r²SCAN with HSE06 band edges gives S on Zn's site in ZnAl2S4 (Fd-3m) (in the growth that favours it most) a formation energy ΔE_f with the Fermi level at the center of the bandgap of 1.88 eV.
HSE06 predicts that a Zn–Nb defect pair (ZnSn–NbSn) in tetragonal rutile SnO2 (remark: shallow levels aren't counted) has a highest stable charge state of 1 e and a most negative thermodynamically stable charge state of -1 e.
HSE06 gives the (10-1) surface of Sr2Mn3(HPO4)2(PO4)2 (P21/c) (ending in O over O and Sr, from the bulk band edges) an ionization potential (IP) of 7.28 eV.
r²SCAN+rVV10 gives a disordered solid solution of Cd0.938Ti0.062S (P63mc) an average Cd–S nearest-neighbor distance of 2.54 Å and an average Ti–S nearest-neighbor distance of 2.46 Å.
r²SCAN+rVV10 with HSE06 band edges gives Br on the Te site (BrTe) in BaTe3 (P-421m) (4e Wyckoff site, (x, y, z) = (0.2, 0.7, 0.5)) a (+1/0) thermodynamic transition level above the valence band edge of 0.89 eV, a donor ionization energy (+1/0) of 0.61 eV, an acceptor ionization energy (0/-1) of 1.03 eV and a (0/-1) thermodynamic transition level below the conduction band edge of 0.47 eV.
r²SCAN with HSE06 band edges gives Mg on the In site (MgIn) in InAlP2 (P-4m2) an acceptor ionization energy (0/-1) of 0.07 eV and a (0/-1) thermodynamic transition level below the conduction band edge of 2.20 eV.
r²SCAN with HSE06 band edges predicts that Si on N's site in alpha-P3N5 (C2/c) (site 8f at 0.14 0.36 0.9) has an acceptor ionization energy (0/-1) of 1.72 eV and a (0/-1) thermodynamic transition level below the conduction band edge of 3.34 eV.
r2SCAN gives the (110) surface of Heusler Pd2TiSn (Fm-3m) (ending in Pd2TiSn over Pd2TiSn) a shift of the outer Pd atoms toward the vacuum, relative to the slab midplane of -0.14 Å, a shift of the outer Ti atoms toward the vacuum, relative to the slab midplane of -0.08 Å and a shift of the outer Sn atoms toward the vacuum, relative to the slab midplane of 0.17 Å.